| compound | symmetry | theory | atomic volume [Å³ per atom] |
|---|---|---|---|
| Zr3MoC4 | R-3m | r2SCAN meta-GGA | 12.3 |
| B2CS | I-42d | r2SCAN meta-GGA | 8.8 |